Formula  System  Method  Remark  Quadrupole coupling C_Q of ¹⁷O [MHz]
amorphous InGaZnO4 (cooled at 3 K/ps)  O atom (bonded to 1 Ga and 2 Zn; to 1 In, 1 Ga and 2 Zn without the defect; 2.63 Å from the defect) at an O vacancy (charge 0; the missing O was bonded to 1 Ga and 2 Zn; nearest metals Zn at 1.5 Å, Ga at 1.7 Å, Zn at 1.9 Å, Zn at 3.2 Å and Zn at 3.5 Å)  HSE06 on r2SCAN geometries  such values missed their lab check; a learned potential made the glass  3.81